Simulation summary

r2SCAN on HSE06 geometries predicts that La on Hf's site next to Ta on Hf's site in HfO2 [Pca21] (charge -3, spin 1/2, about C1 symmetry, nucleus: O with 2 Hf at 2.03 to 2.09 Å and 1 Ta at 2.09 Å, 2.09 Å from the atom with the most spin) (remark: the electron may be partly the host's own; in a test radical the isotropic part was over 25% off the all-electron value) has an isotropic ¹⁷O HFCC of -3.27 MHz and a ¹⁷O anisotropic HFCC A_aniso (A∥ = A_iso + 2A_aniso) of -4.06 MHz.
RPBE//r2SCAN+rVV10 predicts that the reaction O-H* + BF3 → O-BF2* + HF (first ligand exchange) on α-cristobalite SiO2(101) with a single-silanol surface concentration of 4.9 × 10¹⁴ cm⁻² (calculated in a cell of 1.63 square nanometers) (remark: not checked against measurements) has a reactant adsorption energy (negative if bound) of -0.10 eV, an overall reaction energy ΔE (isolated reactants → isolated products) of 0.22 eV, an energy change on going from infinitely separated reactants to surface-bound products, before any desorb of -0.10 eV and a volatile by-product desorption energy of 0.32 eV.